lone Zn adatom at a square-microfaceted A step on Ru(0001); r²SCAN+rVV10 (remark: this method missed its lab check on barriers; the program warned about an electronic state; the slab's magnetism may be an artefact); barrier for descending the step by a hop, from its upper edge: 0.231 eV